Computed values

TiAs₂O₆F₂ (P3̄, #147), on the lattice of TiP2O6F2 | HISS | calculated band gap 6.07 eV
TaV2SiC4 (P3m1), +2% biaxial strain in the (10-10) plane | HSE06 | calculated band gap 0.00 eV